crystal & symmetry & case & theory & remark & result \\
\hline
KVCl₆ & F4̄3m, No. 216 & -2% uniaxial strain parallel to [111] & PBEsol & - & calculated band gap 0.68 eV \\
V₂MoGe₂ & P4/mbm, No. 127 & (110)-plane biaxial strain: +2% & r²SCAN & - & density of states within about 0.2 eV of the Fermi level 0.813 states/eV per atom; energy relative to the unstrained cell 10.85 meV/atom; mean in-plane stress, positive in tension 5.915 GPa \\
CdSn₄Se₅ & I4/m, No. 87 & (001)-plane biaxial strain: -0.75% & PBEsol & - & volume 25.2 Å³ per atom \\
ScMn₆Al₂Ge₄ & P6̄m2, No. 187 & opposite spins on successive (101̄1) layers & PBEsol & - & magnetic moment 0.00 μB per atom \\
Au4AlGa3Te8 & P1 & - & PBEsol & - & electron effective mass 0.39 electron masses \\
C28H16N2 & C2/c & at 1.5 GPa & RS-DDH & - & calculated smallest direct gap 2.806 eV \\
InGa₂BP₄ & P1, No. 1 & - & sX-LDA & doubtful: it includes the strain energy of another functional's geometry & energy relative to the Amm2 order -11.77 meV/atom \\
TaCoRuAl₅ & Pmm2, No. 25 & - & MACE-MPA-0 (machine-learned potential) & doubtful: it relaxed to a cell whose proportions differ from the given one's by over 8% & shear modulus (Hill average) 36.39 GPa; Young's modulus (Hill average) 101.5 GPa; Poisson's ratio (Hill average) 0.395; longitudinal speed of sound in a polycrystal 5.531 km/s; transverse speed of sound in a polycrystal 2.302 km/s; elastic Debye temperature 318.8 K \\
CuCo₃Al₂ & P4/mmm, No. 123 & - & PBEsol & - & density of states within about 0.2 eV of the Fermi level 0.917 states/eV per atom; spin polarisation near the Fermi level -60.56 %; shear modulus (Hill average) 105.7 GPa; Young's modulus (Hill average) 268.4 GPa; elastic constant C11 273.8 GPa; elastic constant C12 152.8 GPa \\
MoAlO₂ & R3̄m, No. 166 & at 4 GPa & PET-OMAD-S (machine-learned potential) & - & volume 10.6 Å³ per atom \\
TaNi₆Cd & P4/mmm, No. 123 & - & r²SCAN & - & density of states within about 0.2 eV of the Fermi level 0.836 states/eV per atom \\
TiMnPt₂ & P4/mmm, No. 123 & using the ZrMnPt₂ cell parameters & SCAN+rVV10 & doubtful & magnetic moment 0.74 μB per atom \\